First-principles data

According to r2SCAN+SOC, V2TaGe6 (C222, #21) has a density of states within about 0.2 eV of the Fermi level of 0.470 states/eV per atom.
According to DFT (r2SCAN), Ti4BC (Imma, #74) (at 16 GPa) has a volume of 12.6 Å³ per atom.